[r2SCAN+rVV10] Lu-doped monoclinic Hf₀.₅Zr₀.₅O₂ (P21/c) with Lu on 6.25% of cation sites and charge-compensating vacancies on 1.56% of O sites, polar-phase (111) in-plane lattice, ε_∥ = +2%, this phase in its lowest-energy epitaxial orientation, single quasirandom Hf₁₅Zr₁₅Lu₂O₆₃ supercell: volume per cation = 33.81 Å^3, σ_∥ (mean in-plane stress, tensile positive) = -2.3 GPa
[scalar-relativistic PBE0] iodine–iridium neutral-atom pair in isolation, energies in the center-of-mass system, classical scattering by the repulsive branch of the lowest state identified (remark: not checked against measurements): cross section for momentum transfer at an energy of 100 eV = 5.71 Å², cross section for momentum transfer at an energy of 300 eV = 3.81 Å², cross section for momentum transfer at an energy of 1000 eV = 2.21 Å², cross section for momentum transfer at an energy of 3000 eV = 1.24 Å²
[HISS] V_O–F complex near the a-HfO₂/a-InGaZnO₄ interface, 1.1 Å deep in a-HfO₂, measured from interface 1 (remark: one site in one model; includes a wider rearrangement of the stack; not checked against measurements): detachment energy of fluorine as a free atom, with the charge state staying at +1 = 7.87 eV
[DFT (r2SCAN)] bcc Mo(111) under a thin melt-quenched MoO2 layer, layer of 43 atoms per nm², mean of 2 samples, 155 Å² surface cell (remark: a learned potential made the layer): d_avg of Mo–Mo bonds between added and substrate atoms = 2.92 Å, average Mo–O bond length between deposited atoms and the substrate = 2.12 Å